Calculated properties

gas-phase ion-pair formation e⁻ + ZrCp2Cl2 → ZrCp2Cl⁺ + Cl⁻ + e⁻; PBE0-D3(BJ)//ωB97X-D3(BJ) (remark: not checked against measurements); 0 K thermochemical threshold energy: 6.88 eV